## CoCl₂ (bulk) (R-3m), etch reaction CoCl2(s) + 2 Hhfac(g) → Co(hfac)2(g) + 2 HCl(g)
HSE06-D3(BJ)//r2SCAN+rVV10 results
remark: only r2SCAN+rVV10 has a lab check's verdict; another spin state is close in energy
energy of the overall reaction per atom removed: 1.66 eV

## InP (F-43m), Sb on In's site at the coherent twin boundary on (111), a rotation twin, charge 0
r2SCAN (VASP) results
remark: not checked against measurements
E_seg at the site nearest the fault plane, negative for binding: -0.029 eV
ΔE_seg (most favorable site near the fault, negative = segregation favored): -0.076 eV
change in the fault energy per 1% of sites (of the In sites, estimated for a dilute random solution): -1.0 mJ/m²

## CH2CH2I adsorbed on Mo(110)
rev-vdW-DF2 results
remark: this method missed its lab check; some starts fell apart, so it may be short-lived
formation energy E_f with respect to gaseous CH₄, HI and H₂: 0.86 eV

## magnesium oxide (MgO) (Fm3̄m), mode I cleavage on (110), stepped cut, 4.20 × 5.93 Å cell
PBEsol on rescaled r2SCAN geometries results
remark: not checked against measurements
relaxed work of separation W_sep for the lowest-energy structure found with r2SCAN (both surfaces combined): 3.48 J/m²